Formula & Symmetry & Functional & Static d for like polarisations in the best direction [pm/V] & Powder's static d [pm/V] \\
\hline
RbTaO2(OH)2 & Pnma & the static χ⁽²⁾, static, by perturbation theory & 0.00 & 0.00 \\
LiAl(TeO3)2 & P21 & r²SCAN, static, by perturbation theory & 4.68 & 3.92 \\
Br4Ga2I3K & P-1 & the static χ⁽²⁾, static, by perturbation theory & 0.00 & 0.00 \\